Simulation summary

* amorphous SiO2 with 4.1 OH per nm², MoO2Cl2 adsorbed on a full inhibitor layer of trimethoxy(phenyl)silane (bound by SiPh(OMe)3 + H* → SiC8H11O2* + CH4O; 2.1 per nm²), 1.45 nm² cell, gas at 10 Pa: transition-state theory on rev-vdW-DF2//r2SCAN+rVV10 (remark: not checked against measurements; one patch of a glass that a learned potential made; the slab has a lower form; with estimated vibrations) log10 of the equilibrium fractional coverage by the intact molecule, ignoring reactions (400 °C) -10.9
* bare Ru(0001), bis(cyclopentadienyl)ruthenium adsorbed on a full inhibitor layer of aniline (bound by aniline → C6H6N* + ½ H2; 1.9 per nm²), 1.57 nm² cell, gas at 10 Pa: transition-state theory on r2SCAN+rVV10 (remark: not checked against measurements; with estimated vibrations) log10 of the equilibrium fractional coverage by the intact molecule, ignoring reactions (250 °C) -4.2